the reaction MoH2Cp2* → MoH2(cyclo[CCHCHCHCH])(Cp)* + H* on Mo(110) precovered with 11.4 O per nm² (1.75 nm² cell) was studied in RPBE//rev-vdW-DF2 (remark: the layer has a lower arrangement that the search missed; the barrier may be far too high, as the path may not begin at the reactant's lowest pose), where its E_TS − E(gas-phase reactant) equals 1.07 eV.

the surface reaction CH3OH* → CH3O* + H* over Rh(211) in the presence of 1.7 adsorbed acac groups per nm² (1.78 nm² cell, acac: acetylacetonate) was studied in r2SCAN+rVV10//rev-vdW-DF2 (remark: the same calculation in rev-vdW-DF2 missed its lab check on clean surfaces' barriers; the barrier may be too high, as the path starts above the reactants' lowest state; any barrier to entering the layer is left out; the slab's lower magnetic state isn't used), where its E_TS − E(gas-phase reactant) equals -0.38 eV.